First-principles data

formula	case	functional	nearest-neighbour I_ads–Ru_surf distance [Å]	adsorbate C–H bond length [Å]	C–C bond length in the adsorbate [Å]	adsorbate C–I bond length [Å]
CH3CH2I on CH3-precovered Ru(0001) (5.9 CH3/nm²)	cell cross-section 1.02 nm^2	rev-vdW-DF2	2.71	1.10	1.51	2.28